At the r²SCAN ΔSCF on r²SCAN+rVV10 geometries level, an I atom (bonded to 2 Zn of the surface) of reacted SiH2I2 (split into FH2ISi (with F from the slab, with no bond to the surface) and I (on Zn)) on fluorinated w-ZnO(10-10), 11.9 F nm⁻² (adsorbate coverage of 0.75 per nm²) (remark: not checked against measurements; the surface is metastable, as it has a lower form; other products may be lower) shows an I 3d5/2 core-electron binding energy shift (ΔCEBE) relative to I bound to Si in an isolated SiH2I2 molecule of -0.09 eV, a ΔBE_initial(I 3d5/2) vs. I bonded to Si in SiH2I2(g) of 1.30 eV and a final-state contribution to the I 3d5/2 core-level shift relative to I bonded to Si in gas-phase SiH2I2 of -1.39 eV.

According to r2SCAN meta-GGA, interstitial hydrogen near the interface between amorphous Al2O3 and bixbyite In2O3(001) (2.1 Å into bixbyite In2O3 from interface 1, bonded to 1 O in charge state +1 and to 1 In in charge state -1) (remark: one site in one model; not converged with the cell's size; its depth differs with its charge; the same calculation in HSE06 missed its lab check) has an effective Hubbard correlation energy U of the defect at charge 0 of -2.91 eV.